First-principles data

| formula | symmetry | case | functional | remark | result |
|---|---|---|---|---|---|
| diffusion of the Si vacancy along the coincidence interface of B20 CoSi(001) with Ru(0001) | - | 5:15 surface cells in registry, relative rotation 11.6°, ruthenium strained by 2.5% and -1.4% | RPBE | the same calculation in r2SCAN missed its lab check; an idealized interface; not relaxed in its magnetic state; the interface was relaxed in a higher electronic state | migration activation energy Ea,m parallel to [100] 1.30 eV; migration activation energy Ea,m parallel to [010] 1.30 eV; migration barrier along the easiest direction, referenced to bulk 0.38 eV; migration barrier in the easiest direction minus the bulk's, plus the segregation energy -0.32 eV |
| orthorhombic molybdenum mononitride | #62 | diffusion of interstitial Co, axes b < c < a | RPBE on r²SCAN geometries | not checked against measurements; the perfect host can distort, which makes this less sure | energy barrier for migration parallel to [010] 2.86 eV; migration barrier in all three dimensions 3.22 eV; solution energy at the highest saddle point, relative to bulk Co 6.55 eV |
| cubic tantalum carbide | #225 | Al diffusion by exchange with a vacancy, substitutional on the C site, paired with V_C | RPBE on r²SCAN geometries | not checked against measurements; activation energies built on it missed their lab check | migration barrier in all three dimensions 2.10 eV; E_saddle,max (solute hops) − E_min (solute–vacancy pair) 2.09 eV |
| orthorhombic palladium monosilicide | #62 | Pd–vacancy pair on the Si sublattice | DFT-r2SCAN | this method missed its lab check on diffusion in compounds; a lower path may exist | migration energy along a 1.13 eV; total activation enthalpy of diffusion along [100], ΔHf + ΔHm, at stoichiometry and 300 °C 3.78 eV; a-direction migration barrier Em (reference: lowest metastable intermediate on the path) 1.05 eV; c-axis migration barrier 1.11 eV; activation enthalpy for diffusion parallel to c, ΔHf + ΔHm, at stoichiometry and 300 °C 3.75 eV; diffusion barrier along [001] with the lowest metastable state along the pathway as the energy zero 1.01 eV |
| HfO2 | Pca21 | N migration by the vacancy mechanism, path: the lowest for long-range travel along one line, on O's site, paired with a vacancy of O, charge +1 | DFT-HSE06 | not checked against measurements | activation barrier for hopping 1.31 eV |
| Al vacancy on Al/Lu-terminated C15 Al2Lu(110) | - | bulk-truncated surface, most stable termination | DFT-PBEsol | the same calculation in r2SCAN missed its lab check on pure metals' adatoms; its lowest form is Al vacancy plus Al on Lu's site plus Lu on Al's site; a lower path may exist; this ideal face wouldn't be stable in equilibrium | migration barrier across [-110] 2.16 eV; activation energy Q for diffusion transverse to [-110], formation plus migration, at exact stoichiometry and 300 °C 3.00 eV; migration energy barrier Em across [-110] with respect to the path's lowest metastable configuration 2.10 eV |
| hexagonal osmium | #194 | W diffusion by exchange with a vacancy, substitutional on the Os site, paired with V_Os | PBEsol on r²SCAN geometries | not checked against measurements | in-plane migration barrier, (001) plane 3.28 eV; upper limit on the migration energy for diffusion in all three dimensions 3.41 eV; E_saddle,max (solute hops) − E_min (solute–vacancy pair) 2.49 eV; vacancy–solute binding energy, positive for attraction 0.02 eV |
| zinc-blende ZnS | #216 | diffusion of interstitial P, path: the lowest for long-range travel, charge -1 | DFT-PBEsol | not checked against measurements | activation barrier for hopping 0.73 eV |
| the Si vacancy on Pd/Si-terminated Fe2P-type Pd2Si(11-21) | - | top atoms shifted to the lowest form found in the cut's own cell | DFT-PBEsol | the same calculation in r2SCAN missed its lab check on pure metals' adatoms; a lower path may exist; may depend on the cell's size; the crystal distorts easily, so it may depend on the cell | barrier height for migration along the [11-2] direction 2.41 eV; activation energy for diffusion along [11-2] (formation + migration), stoichiometric crystal at 300 °C 3.34 eV |
| hexagonal titanium diboride | #191 | diffusion of interstitial W | optB86b-vdW on r²SCAN geometries | not checked against measurements | in-plane migration barrier, (001) plane 1.76 eV; upper limit on the migration energy for diffusion in all three dimensions 2.48 eV; energy of the true interstitial relative to the lowest-energy configuration, in which it occupies a host site 1.05 eV; diffusion barrier between interstitial sites, excluding paths that rest on a host atom's site 0.71 eV |
| atomic Si adsorbed on the Rh/Si-terminated (010) facet of RhSi (structure type MnP) | - | bulk-truncated surface | RPBE | the same calculation in r2SCAN missed its lab check on pure metals' adatoms | barrier height for migration along the [100] direction 0.91 eV; activation energy for diffusion along [100] (formation + migration), stoichiometric crystal at 300 °C 1.25 eV; migration barrier across [100] 1.04 eV; activation energy Q for diffusion transverse to [100], formation plus migration, at exact stoichiometry and 300 °C 1.38 eV |
| zinc-blende boron nitride | - | diffusion of interstitial Ru, path: the lowest for long-range travel, charge +1 | DFT-HSE06 | not checked against measurements | activation barrier for hopping 2.27 eV |